DFT results

the gas-phase reaction WFCl5 → WCl5 + F by PBE0-D3(BJ) -> W-F bond distance to the departing ligand in the reactant complex 1.850 Å, sum of Wiberg-Mayer bond orders to the leaving ligand 0.77, compliance-based force constant of the bond that breaks 431 N/m, net charge on the dissociating ligand in the undissociated reactant from Bader analysis -0.59 e, electronic dissociation energy with fragments kept at their geometries in the reactant 455 kJ mol⁻¹